First-principles data

## SnIn [No. 164], 2/2 SL
PBEsol results
calculated E_gap: 0.00 eV
lab value: SnIn (phase not stated): band gap 0 eV (a metal, no gap)

## Zn2Eu2SiGe [No. 187], 1/1 SL
PBEsol results
density of states N(E) averaged over approximately EF ± 0.4 eV: 2.364 states/eV per atom
spin polarization near EF: 91.42 %
largest atomic spin magnetic moment: 6.517 μ_B

## GaReSi [No. 129]
BLYP results
remark: doubtful: the gap is so narrow that the bands may be inverted
conduction-band effective mass: 0.70 m_0

## wurtzite MgSe
r2SCAN results
volume per atom: 26.2 Å³ per atom

## PtCo4Mo [No. 216]
EAM (force field) results
volume per atom: 12.6 Å³ per atom

## Zn3Cd3Se2Te4 [No. 6]
Stillinger-Weber (force field) results
Debye temperature derived from elastic moduli: 225.0 K

## SnFeTaLi [No. 216]
LDA results
remark: doubtful: it includes the strain energy of another functional's geometry
E_f: -0.31 eV atom⁻¹

## Cu4AgCo [No. 38], 1/1 SL
optB88-vdW results
remark: doubtful: it includes the strain energy of another functional's geometry
E_f: 0.20 eV atom⁻¹

## InNiPtY [No. 186]
r2SCAN results
volume per atom: 19.0 Å³ per atom

## chalcopyrite InAgS2 [No. 122]
SCAN results
remark: doubtful: it includes the strain energy of another functional's geometry
E_f: -0.58 eV atom⁻¹

## SrLiCuO2 [P-4m2], 2 + 2 superlattice
vdW-DF-C09 results
conduction-band effective mass: 0.53 m_0

## InRu2Ta [No. 225]
PBEsol results
E_f: -0.32 eV atom⁻¹